Within CHGNet 0.3.0 (machine-learned potential), As2Rh2Sr in I4/mmm (+3.6% uniaxial strain along [001], other dimensions held) (remark: without LO-TO splitting) is found to have a top zone-centre optical mode of 206 cm⁻¹.
Hg7Se4Te3 in R3m was studied in MACE-MPA-0 (machine-learned potential) (remark: without LO-TO splitting), where its top zone-centre optical mode equals 112 cm⁻¹.
Ge5Sn in P3m1 (at 3 GPa) was studied in r²SCAN, where its V/N equals 23.8 A^3/atom.
Within DSH, BiRbSTe in R3m is found to have a calculated energy band gap of 2.13 eV.
Within PET-OMat-S+D3(BJ) (machine-learned potential), S4Se6Sn3Ti2 in P3m1 is found to have a lowest optical-branch frequency at the BZ center (negative for an imaginary mode) of -67.50 cm⁻¹.
Within PBEsol, RbK2TlBr4 in P2/m (+3.6% biaxial strain in the (001) plane) (remark: without LO-TO splitting) is found to have a top zone-centre optical mode of 121 cm⁻¹.
Within r²SCAN, CaPbS2 in R-3m is found to have a V/N of 25.0 A^3/atom.
BCaNi3 in P4mm (on the lattice of CaPt3B) was studied in PBEsol (remark: doubtful: a control may not isolate what it is meant to, or may not be quite as described; without LO-TO splitting), where its top zone-centre optical mode equals 453 cm⁻¹.
AlLi2S2Se2Y in C2 was studied in MACE-MPA-0 (machine-learned potential), where its compression modulus equals 33 GPa.
Within r²SCAN, BaAgO2 in Cmmm is found to have an a of 6.040 Å, a length of lattice vector b of 6.043 Å, a cell length c of 3.670 Å, a mass density of 6.872 g/cc, a mean nearest-neighbour (NN) spacing of 2.306 Å and an average distance from Ag to its 4 nearest neighbors of 2.136 Å.
Within PBEsol+DMFT, PdPtS2 in I4122 is found to have a calculated energy band gap of 0.00 eV.
LuRu3Ta2 in P4/mmm was studied in PBEsol, where its C33 equals 254.4 GPa, its C44 equals 82.43 GPa, its direction-averaged ωp equals 3.911 eV, its ωp (basal plane) equals 4.321 eV, its Drude ħω_p (c-axis component) equals 2.922 eV and its direction-averaged ρλ equals 13.13 10⁻¹⁶ Ω m².